{"formula": "LaMnInS3", "sg": "No. 62", "xc": "r²SCAN", "occupied In 5s band center relative to the valence band maximum [eV]": -3.00, "In 5p electron count per atom (filled states)": 1.0, "S 3p electron count per atom (filled states)": 4.8, "occupied S 3p band center relative to the valence band maximum [eV]": -2.83}
{"formula": "AgGa5Te8", "sg": "No. 111", "xc": "r2SCAN+rVV10", "occupied Te 5s band center relative to the valence band maximum [eV]": -11.41, "Te 5p electron count per atom (filled states)": 4.3, "occupied Te 5p band center relative to the valence band maximum [eV]": -2.94}
{"formula": "Tl2MgVCl6", "sg": "No. 14", "xc": "r2SCAN+U", "occupied Cl 3p band center relative to the valence band maximum [eV]": -3.32}
{"formula": "InSCl", "sg": "P21/c", "xc": "r2SCAN+rVV10", "occupied Cl 3p band center relative to the valence band maximum [eV]": -2.53}